compound; system; method; remark; result
wz-AlN with a cation-site Lu concentration of 33.3%; (0001) film at +1% biaxial strain, one quasi-random Al32Lu16N48 cell; r2SCAN+rVV10; the same calculation in HSE06 missed its lab check; theoretical Eg (counting any defect levels) 3.5 eV
non-crystalline In–Ga–Zn oxide with [In]:[Ga]:[Zn] = 2:1:1; "O atom (bonded to 3 In and 1 Zn; 2.74 Å from the defect) at an O vacancy holding two H (charge +2; as one H on metal and a hydroxyl; the missing O was bonded to 4 In; nearest metals In at 2.0 Å, In at 2.3 Å, In at 2.4 Å, In at 2.7 Å and In at 3.6 Å)"; HSE06 on r2SCAN geometries; "such values missed their lab check; a learned potential made the glass"; oxygen-17 quadrupolar coupling C_Q 3.03 MHz